B2GP-PLYP-D3(BJ)//ωB97X-D3(BJ) run on gaseous GeH4, name: germane (remark: not checked against measurements) finished: adiabatic ionization potential with rearrangement of the cation = 10.23 eV
PBE0-D3(BJ)//ωB97X-D3(BJ) run on gaseous i-C3F7, name: heptafluoroisopropyl radical finished: adiabatic ionization energy (AIE) = 10.04 eV
ωB97M-V//ωB97X-D3(BJ) run on gaseous CBr2I, name: dibromoiodomethyl radical finished: adiabatic ionization energy (AIE) = 7.68 eV
B2GP-PLYP-D3(BJ)//ωB97X-D3(BJ) run on gaseous GeCl2, name: germanium dichloride (remark: not checked against measurements) finished: adiabatic ionization energy (AIE) = 10.08 eV, vertical first electron affinity = 1.14 eV, EA (adiabatic) = 1.42 eV, vertical detachment energy (VDE) of the anion = 1.62 eV
B2GP-PLYP-D3(BJ)//ωB97X-D3(BJ) run on gaseous TiCl3(OiPr), name: trichloro(isopropoxo)titanium (remark: not checked against measurements; the ion is at best metastable) finished: adiabatic ionization energy (AIE) = 10.21 eV
r2SCAN-D4//ωB97X-D3(BJ) run on gaseous NH2Br, name: bromoamine (remark: not checked against measurements) finished: adiabatic ionization energy (AIE) = 9.20 eV, adiabatic electron affinity (optimised anion fragmented but still loosely held together) = 1.68 eV, vertical detachment energy (VDE) of the anion as a loosely bound fragment complex = 3.67 eV
ωB97M-V//ωB97X-D3(BJ) run on gaseous SiF3(PMe3), name: trifluoro(trimethylphosphine)silicon (remark: not checked against measurements) finished: adiabatic ionization energy (AIE) = 4.80 eV
ωB97M-V//ωB97X-D3(BJ) run on gaseous CoO2, name: cobalt dioxide (remark: not checked against measurements; unsure, as CCSD(T) disagrees; a ground state's spin is unsure; spin-contaminated; lacks the spin-orbit correction) finished: adiabatic ionization potential with rearrangement of the cation = 8.90 eV
ωB97M-V//ωB97X-D3(BJ) run on gaseous GeCl4(NH3), name: amminetetrachlorogermanium (remark: not checked against measurements; DFT may falsely share the charge between the ion's pieces) finished: adiabatic ionization energy (cation is a weakly bound complex of fragments) = 9.53 eV
PBE0-D3(BJ)//ωB97X-D3(BJ) run on gaseous Co(C2H4), name: (ethylene)cobalt (remark: not checked against measurements; a ground state's spin is unsure) finished: adiabatic ionization energy (AIE) = 6.09 eV, vertical first electron affinity = 0.38 eV, EA (adiabatic) = 0.45 eV, vertical detachment energy (VDE) of the anion = 0.42 eV
PBE0-D3(BJ)//ωB97X-D3(BJ) run on gaseous ReO2, name: rhenium dioxide (remark: not checked against measurements; a ground state's spin is unsure) finished: adiabatic ionization energy (AIE) = 9.30 eV
B2GP-PLYP-D3(BJ)//ωB97X-D3(BJ) run on gaseous IrCl3, name: iridium trichloride (remark: not checked against measurements; a ground state's spin is unsure) finished: adiabatic ionization energy (AIE) = 9.26 eV, EA (adiabatic) = 3.36 eV, vertical detachment energy (VDE) of the anion = 3.61 eV
r2SCAN-D4//ωB97X-D3(BJ) run on gaseous BMe2(iPr), name: isopropyldimethylborane finished: adiabatic ionization energy (AIE) = 8.55 eV
r2SCAN-D4//ωB97X-D3(BJ) run on gaseous AsEt3, name: triethylarsine finished: adiabatic ionization energy (AIE) = 7.52 eV
B2GP-PLYP-D3(BJ)//ωB97X-D3(BJ) run on gaseous ZrBr4, name: zirconium tetrabromide (remark: not checked against measurements) finished: adiabatic ionization energy (AIE) = 10.35 eV, vertical first electron affinity = 1.20 eV, EA (adiabatic) = 1.67 eV, vertical detachment energy (VDE) of the anion = 2.06 eV
CCSD(T)//ωB97X-D3(BJ) run on gaseous ReMe3, name: trimethylrhenium (remark: not checked against measurements) finished: adiabatic ionization energy (AIE) = 6.55 eV, vertical first electron affinity = 0.41 eV, EA (adiabatic) = 0.72 eV, vertical detachment energy (VDE) of the anion = 1.17 eV
B2GP-PLYP-D3(BJ)//ωB97X-D3(BJ) run on gaseous CI4, name: tetraiodomethane (remark: not checked against measurements) finished: adiabatic ionization potential with rearrangement of the cation = 8.86 eV, vertical first electron affinity = 1.61 eV, EA (adiabatic) = 2.21 eV, vertical detachment energy (VDE) of the anion = 2.23 eV
B2GP-PLYP-D3(BJ)//ωB97X-D3(BJ) run on gaseous Mo(CO)(CNMe), name: carbonyl(methyl isocyanide)molybdenum (remark: not checked against measurements; a ground state's spin is unsure) finished: adiabatic ionization energy (AIE) = 5.85 eV, vertical first electron affinity = 0.75 eV
ωB97M-V//ωB97X-D3(BJ) run on gaseous VF4, name: vanadium tetrafluoride (remark: not checked against measurements; a structure keeps a stray imaginary mode) finished: adiabatic ionization energy (AIE) = 10.72 eV, vertical first electron affinity = 2.29 eV, EA (adiabatic) = 3.21 eV
ωB97M-V//ωB97X-D3(BJ) run on gaseous ZnMeCl, name: chloro(methyl)zinc (remark: not checked against measurements) finished: adiabatic ionization energy (AIE) = 10.34 eV, EA (adiabatic) = 0.14 eV, vertical detachment energy (VDE) of the anion = 1.20 eV
PBE0-D3(BJ)//ωB97X-D3(BJ) run on gaseous InCl2(OEt), name: dichloro(ethoxo)indium (remark: not checked against measurements; the ion is at best metastable) finished: adiabatic ionization energy (AIE) = 9.20 eV
B2GP-PLYP-D3(BJ)//ωB97X-D3(BJ) run on gaseous AlH2(NEtMe), name: (ethylmethylamido)dihydridoaluminium (remark: not checked against measurements) finished: adiabatic ionization energy (AIE) = 8.01 eV
PBE0-D3(BJ)//ωB97X-D3(BJ) run on gaseous GeCl3(OiPr), name: trichloro(isopropoxy)germane (remark: not checked against measurements; the ion is at best metastable) finished: adiabatic ionization energy (AIE) = 9.69 eV
ωB97M-V//ωB97X-D3(BJ) run on gaseous C4H7N (SMILES C1=NCCC1) (remark: not checked against measurements) finished: adiabatic ionization energy (AIE) = 9.13 eV
ωB97M-V//ωB97X-D3(BJ) run on gaseous CH2NO2 (remark: not checked against measurements) finished: adiabatic ionization potential with rearrangement of the cation = 9.17 eV
CCSD(T)//ωB97X-D3(BJ) run on gaseous Ta(NMe2), name: (dimethylamido)tantalum (remark: not checked against measurements; a ground state's spin is unsure) finished: adiabatic ionization energy (AIE) = 6.64 eV
ωB97M-V//ωB97X-D3(BJ) run on gaseous CuCl2, name: copper dichloride (remark: not checked against measurements) finished: adiabatic ionization potential with rearrangement of the cation = 10.45 eV
ωB97M-V//ωB97X-D3(BJ) run on gaseous AlCl2(NH2), name: amidodichloroaluminium (remark: not checked against measurements) finished: adiabatic ionization energy (AIE) = 9.91 eV, EA (adiabatic) = 0.50 eV, vertical detachment energy (VDE) of the anion = 1.84 eV
B2GP-PLYP-D3(BJ)//ωB97X-D3(BJ) run on gaseous Ni(allyl)2, name: bis(allyl)nickel (remark: not checked against measurements; the double hybrid and the other functionals disagree; spin-contaminated) finished: adiabatic ionization energy (AIE) = 7.93 eV
B2GP-PLYP-D3(BJ)//ωB97X-D3(BJ) run on gaseous ReO3, name: rhenium trioxide (remark: not checked against measurements) finished: adiabatic ionization energy (AIE) = 10.21 eV, vertical first electron affinity = 3.10 eV, EA (adiabatic) = 3.38 eV, vertical detachment energy (VDE) of the anion = 3.59 eV
CCSD(T)//ωB97X-D3(BJ) run on gaseous AlH(nBu), name: butylhydridoaluminium finished: adiabatic ionization energy (AIE) = 5.96 eV
ωB97M-V//ωB97X-D3(BJ) run on gaseous AlH2(CO), name: carbonyldihydridoaluminium (remark: not checked against measurements) finished: adiabatic ionization energy (AIE) = 6.85 eV